Crystal & Space group & Method & Energy of mixing from PbSe and SnSe in the Fm-3m structure [meV/atom] \\
\hline
tetragonal PbSnSe$_{2}$ & No. 123 & PBE & 6.740 \\